Computed values

a parallel bilayer of GaSe sliding from AbbA BccB to AbbA CaaC stacking, at +4% biaxial strain, sites lettered from the bottom, anions in capitals
functional: r²SCAN+rVV10
remark: not checked against measurements
2D elastic constant C11 of one layer: 61.0 N/m
2D elastic constant C12 of one layer: 10.8 N/m